DFT results

1. bare RuAl(110), surface Ru atom (bonded to 6 Al and 4 Ru, and to O of the adsorbate; 0.1 Å above the adsorbate-free surface's top heavy atom) beside intact adsorbed WOCl4, coverage 1.00 per nm²: r2SCAN on r2SCAN+rVV10 geometries (remark: at best metastable, as a reacted form is lower) ground-state partial charge on Ru from Bader analysis -1.47 e, Bader charge of Ru with the core hole (hole charge included) -1.34 e